First-principles data

- BiSb₃Te₆ (Cm, no. 8), p-type carriers: r2SCAN+SOC (remark: The undoped crystal's own electrons and holes change the coefficient by 10 μV/K or more up to 10¹⁸ per cm³ at 300 K, up to 10¹⁹ at 600 K and up to 10²⁰ at 900 K, and the second set's often at heavier doping and lower temperature too. Those values hang on the gap, and on giving electrons and holes the same relaxation time. r2SCAN usually makes a gap too narrow. HSE06 gives these bands a gap of 0.12 eV) absolute Seebeck coefficient S(T = 900 K) at doping level N = 1e+21 cm⁻³ 90 uV/K
- Ba₅Nb₂O₁₁ (C2/c, no. 15), free carriers (electrons): r2SCAN+SOC absolute Seebeck coefficient S(T = 900 K) at doping level N = 1e+18 cm⁻³ -727 uV/K, absolute Seebeck coefficient S(T = 900 K) at doping level N = 1e+19 cm⁻³ -528 uV/K, absolute Seebeck coefficient S(T = 900 K) at doping level N = 1e+20 cm⁻³ -331 uV/K, absolute Seebeck coefficient S(T = 900 K) at doping level N = 1e+21 cm⁻³ -143 uV/K
- ordered Ba₀.₅Ca₀.₅O₂ (P1̄, no. 2), p-type carriers: HSE06+SOC absolute Seebeck coefficient S(T = 900 K) at doping level N = 1e+18 cm⁻³ 878 uV/K, absolute Seebeck coefficient S(T = 900 K) at doping level N = 1e+19 cm⁻³ 680 uV/K, absolute Seebeck coefficient S(T = 900 K) at doping level N = 1e+20 cm⁻³ 482 uV/K, absolute Seebeck coefficient S(T = 900 K) at doping level N = 1e+21 cm⁻³ 286 uV/K
- pyrite-type ruthenium ditelluride, p-type carriers: HSE06+SOC absolute Seebeck coefficient S(T = 900 K) at doping level N = 1e+18 cm⁻³ -169 uV/K, absolute Seebeck coefficient S(T = 900 K) at doping level N = 1e+19 cm⁻³ 424 uV/K, absolute Seebeck coefficient S(T = 900 K) at doping level N = 1e+20 cm⁻³ 407 uV/K, absolute Seebeck coefficient S(T = 900 K) at doping level N = 1e+21 cm⁻³ 217 uV/K
- Ba₅Bi₂OSe (P4/mmm, no. 123), free carriers (electrons): HSE06+SOC absolute Seebeck coefficient S(T = 900 K) at doping level N = 1e+18 cm⁻³ -44 uV/K
- ordered CdSn₀.₅Si₀.₅As₂ (I4̄2m, no. 121), free carriers (electrons): HSE06+SOC absolute Seebeck coefficient S(T = 900 K) at doping level N = 1e+18 cm⁻³ -108 uV/K, absolute Seebeck coefficient S(T = 900 K) at doping level N = 1e+19 cm⁻³ -167 uV/K, absolute Seebeck coefficient S(T = 900 K) at doping level N = 1e+20 cm⁻³ -132 uV/K
- F₆HfMg (Fm3̄m, no. 225), free carriers (electrons): HSE06+SOC absolute Seebeck coefficient S(T = 900 K) at doping level N = 1e+18 cm⁻³ -708 uV/K, absolute Seebeck coefficient S(T = 900 K) at doping level N = 1e+19 cm⁻³ -510 uV/K, absolute Seebeck coefficient S(T = 900 K) at doping level N = 1e+20 cm⁻³ -321 uV/K, absolute Seebeck coefficient S(T = 900 K) at doping level N = 1e+21 cm⁻³ -179 uV/K
- AuCuSe₃Te (P2₁/m, no. 11), free carriers (electrons): r2SCAN+SOC (remark: The undoped crystal's own electrons and holes change the coefficient by 10 μV/K or more up to 10¹⁹ per cm³ at 300 K, up to 10²⁰ at 600 K and up to 10²⁰ at 900 K, and the second set's often at heavier doping and lower temperature too. Those values hang on the gap, and on giving electrons and holes the same relaxation time. r2SCAN usually makes a gap too narrow. HSE06 gives these bands a gap of 0.37 eV) absolute Seebeck coefficient S(T = 900 K) at doping level N = 1e+21 cm⁻³ -75 uV/K
- BiSe₃Te (P2₁/m, no. 11), free carriers (electrons): r2SCAN+SOC (remark: The undoped crystal's own electrons and holes change the coefficient by 10 μV/K or more up to 10²¹ per cm³ at 300 K, up to 10²¹ at 600 K and up to 10²¹ at 900 K, and the second set's often at heavier doping and lower temperature too. Those values hang on the overlap, and on giving electrons and holes the same relaxation time. r2SCAN can close a real gap. HSE06 gives these bands no gap) absolute Seebeck coefficient S(T = 900 K) at doping level N = 1e+18 cm⁻³ -4 uV/K, absolute Seebeck coefficient S(T = 900 K) at doping level N = 1e+19 cm⁻³ -4 uV/K, absolute Seebeck coefficient S(T = 900 K) at doping level N = 1e+20 cm⁻³ -4 uV/K, absolute Seebeck coefficient S(T = 900 K) at doping level N = 1e+21 cm⁻³ -3 uV/K
- Sr6TiO8 (Fm-3m), holes: HSE06+SOC absolute Seebeck coefficient S(T = 900 K) at doping level N = 1e+18 cm⁻³ 855 uV/K, absolute Seebeck coefficient S(T = 900 K) at doping level N = 1e+19 cm⁻³ 656 uV/K, absolute Seebeck coefficient S(T = 900 K) at doping level N = 1e+20 cm⁻³ 458 uV/K, absolute Seebeck coefficient S(T = 900 K) at doping level N = 1e+21 cm⁻³ 260 uV/K
- 14H-silicon carbide, free carriers (electrons): HSE06+SOC absolute Seebeck coefficient S(T = 900 K) at doping level N = 1e+18 cm⁻³ -624 uV/K, absolute Seebeck coefficient S(T = 900 K) at doping level N = 1e+19 cm⁻³ -426 uV/K, absolute Seebeck coefficient S(T = 900 K) at doping level N = 1e+20 cm⁻³ -235 uV/K, absolute Seebeck coefficient S(T = 900 K) at doping level N = 1e+21 cm⁻³ -87 uV/K
- YCuSeS (P3m1), holes: HSE06+SOC absolute Seebeck coefficient S(T = 900 K) at doping level N = 1e+18 cm⁻³ 675 uV/K, absolute Seebeck coefficient S(T = 900 K) at doping level N = 1e+19 cm⁻³ 477 uV/K, absolute Seebeck coefficient S(T = 900 K) at doping level N = 1e+20 cm⁻³ 285 uV/K, absolute Seebeck coefficient S(T = 900 K) at doping level N = 1e+21 cm⁻³ 130 uV/K
- Ca₅O₁₅Ta₄ (P3̄c1, no. 165), p-type carriers: HSE06+SOC (remark: The holes are so heavy that they may hop rather than move in bands, which the calculation assumes) absolute Seebeck coefficient S(T = 900 K) at doping level N = 1e+18 cm⁻³ 890 uV/K, absolute Seebeck coefficient S(T = 900 K) at doping level N = 1e+19 cm⁻³ 691 uV/K, absolute Seebeck coefficient S(T = 900 K) at doping level N = 1e+20 cm⁻³ 493 uV/K, absolute Seebeck coefficient S(T = 900 K) at doping level N = 1e+21 cm⁻³ 295 uV/K
- AsGe₂S₂ (C2/m, no. 12), p-type carriers: r2SCAN+SOC (remark: The undoped crystal's own electrons and holes change the coefficient by 10 μV/K or more up to 10²¹ per cm³ at 300 K, up to 10²¹ at 600 K and up to 10²¹ at 900 K, and the second set's often at heavier doping and lower temperature too. Those values hang on the overlap, and on giving electrons and holes the same relaxation time. r2SCAN can close a real gap. HSE06 gives these bands no gap) absolute Seebeck coefficient S(T = 900 K) at doping level N = 1e+21 cm⁻³ 6 uV/K
- LuBiO4 (P2/c), holes: HSE06+SOC absolute Seebeck coefficient S(T = 900 K) at doping level N = 1e+18 cm⁻³ 864 uV/K, absolute Seebeck coefficient S(T = 900 K) at doping level N = 1e+19 cm⁻³ 665 uV/K, absolute Seebeck coefficient S(T = 900 K) at doping level N = 1e+20 cm⁻³ 468 uV/K, absolute Seebeck coefficient S(T = 900 K) at doping level N = 1e+21 cm⁻³ 276 uV/K
- Rh2S3 (Pbcn), electrons: r2SCAN+SOC (remark: The undoped crystal's own electrons and holes change the coefficient by 10 μV/K or more up to 10¹⁹ per cm³ at 600 K and up to 10²⁰ at 900 K, and the second set's often at heavier doping and lower temperature too. Those values, of which some even have their sign reversed, hang on the gap, and on giving electrons and holes the same relaxation time. r2SCAN usually makes a gap too narrow) absolute Seebeck coefficient S(T = 900 K) at doping level N = 1e+18 cm⁻³ 11 uV/K
- HgNaO₄P (Cmcm, no. 63), p-type carriers: HSE06+SOC absolute Seebeck coefficient S(T = 900 K) at doping level N = 1e+18 cm⁻³ 822 uV/K, absolute Seebeck coefficient S(T = 900 K) at doping level N = 1e+19 cm⁻³ 623 uV/K, absolute Seebeck coefficient S(T = 900 K) at doping level N = 1e+20 cm⁻³ 425 uV/K, absolute Seebeck coefficient S(T = 900 K) at doping level N = 1e+21 cm⁻³ 230 uV/K
- lead telluride (PbTe) (P6₃/mmc, no. 194), p-type carriers: HSE06+SOC absolute Seebeck coefficient S(T = 900 K) at doping level N = 1e+18 cm⁻³ 2 uV/K
- NiTaTe₅ (Cmcm, no. 63), free carriers (electrons): HSE06+SOC absolute Seebeck coefficient S(T = 900 K) at doping level N = 1e+18 cm⁻³ -5 uV/K, absolute Seebeck coefficient S(T = 900 K) at doping level N = 1e+19 cm⁻³ -5 uV/K, absolute Seebeck coefficient S(T = 900 K) at doping level N = 1e+20 cm⁻³ -5 uV/K, absolute Seebeck coefficient S(T = 900 K) at doping level N = 1e+21 cm⁻³ -6 uV/K
- marcasite FeTe2 (Pnnm), holes: HSE06+SOC absolute Seebeck coefficient S(T = 900 K) at doping level N = 1e+18 cm⁻³ 551 uV/K, absolute Seebeck coefficient S(T = 900 K) at doping level N = 1e+19 cm⁻³ 378 uV/K, absolute Seebeck coefficient S(T = 900 K) at doping level N = 1e+20 cm⁻³ 192 uV/K, absolute Seebeck coefficient S(T = 900 K) at doping level N = 1e+21 cm⁻³ 62 uV/K
- Bi₂ITe (R3̄m, no. 166), p-type carriers: r2SCAN+SOC (remark: The undoped crystal's own electrons and holes change the coefficient by 10 μV/K or more up to 10²⁰ per cm³ at 300 K, up to 10²⁰ at 600 K and up to 10²¹ at 900 K, and the second set's often at heavier doping and lower temperature too. Those values, of which some even have their sign reversed, hang on the overlap, and on giving electrons and holes the same relaxation time. r2SCAN can close a real gap. HSE06 gives these bands no gap) absolute Seebeck coefficient S(T = 900 K) at doping level N = 1e+18 cm⁻³ -3 uV/K, absolute Seebeck coefficient S(T = 900 K) at doping level N = 1e+19 cm⁻³ -2 uV/K
- F₆MgNi (R3̄, no. 148), p-type carriers: HSE06+SOC (remark: The holes are so heavy that they may hop rather than move in bands, which the calculation assumes) absolute Seebeck coefficient S(T = 900 K) at doping level N = 1e+18 cm⁻³ 944 uV/K, absolute Seebeck coefficient S(T = 900 K) at doping level N = 1e+19 cm⁻³ 746 uV/K, absolute Seebeck coefficient S(T = 900 K) at doping level N = 1e+20 cm⁻³ 548 uV/K, absolute Seebeck coefficient S(T = 900 K) at doping level N = 1e+21 cm⁻³ 349 uV/K
- AsGePZn (R3m, no. 160), free carriers (electrons): HSE06+SOC absolute Seebeck coefficient S(T = 900 K) at doping level N = 1e+18 cm⁻³ -65 uV/K, absolute Seebeck coefficient S(T = 900 K) at doping level N = 1e+19 cm⁻³ -102 uV/K, absolute Seebeck coefficient S(T = 900 K) at doping level N = 1e+20 cm⁻³ -159 uV/K
- Th(NO₃)₂(OH)₂·2H₂O (C2/c, no. 15), p-type carriers: HSE06+SOC (remark: The holes are so heavy that they may hop rather than move in bands, which the calculation assumes) absolute Seebeck coefficient S(T = 900 K) at doping level N = 1e+18 cm⁻³ 848 uV/K, absolute Seebeck coefficient S(T = 900 K) at doping level N = 1e+19 cm⁻³ 650 uV/K, absolute Seebeck coefficient S(T = 900 K) at doping level N = 1e+20 cm⁻³ 451 uV/K, absolute Seebeck coefficient S(T = 900 K) at doping level N = 1e+21 cm⁻³ 252 uV/K